Simulation summary

Calculations on CdMgC3 (P2/c) (SL with (m, n) = (2, 2)) with r2SCAN meta-GGA yield a median energy of the optical transitions of 3.952 eV.
With HSE06 hybrid DFT, we obtain for LaTaO4 (Cmc21) a formation energy of -3.40 eV per atom.